Calculations on rhombohedral B₃Cr₃O₉Y (R32) with PBE yield a magnetic moment of 0.00 μ_B/atom. Calculations on trigonal Bi₂LaLi₂Na (P-3m1) with r2SCAN yield a magnetic moment of 0.00 μ_B/atom. With r2SCAN, we obtain for A-site-ordered perovskite Cu₃O₁₂Sn₄Sr a magnetic moment of 0.15 μ_B/atom. With r²SCAN+rVV10, we obtain for hexagonal BiPtRa (P-6m2) a magnetic moment of 0.00 μ_B/atom.